elementary step cyclo[C(C(C)(CH3))CCC(CH2)CHCH]* + O* -> cyclo[C(C(C)(CH3))CCC(CH)CHCH]* + OH* on the Ru(0001) surface by harmonic transition-state theory on optB88-vdW//rev-vdW-DF2 (remark: the same calculation in rev-vdW-DF2 missed its lab check on barriers) => log10 of the forward rate constant in s⁻¹ (200 °C, per site at unit coverages) -2.8, log10 of the forward rate constant in s⁻¹ (300 °C, per site at unit coverages) 0.0, log10 of the forward rate constant in s⁻¹ (400 °C, per site at unit coverages) 2.0, log10 of the backward rate constant in s⁻¹ (300 °C, per site at unit coverages) 9.4
dissociation step *CH2C(O)CC(C)O → *CH2C(C)O + *CCO on the (110) facet of Mo by harmonic transition-state theory on r2SCAN+rVV10//rev-vdW-DF2 (remark: the same calculation in rev-vdW-DF2 missed its lab check on barriers) => log10 of the forward rate constant in s⁻¹ (200 °C) 5.0, log10 of the forward rate constant in s⁻¹ (300 °C) 6.5, log10 of the forward rate constant in s⁻¹ (400 °C) 7.6, log10 of the backward rate constant in s⁻¹ (300 °C, per site at unit coverages) 2.6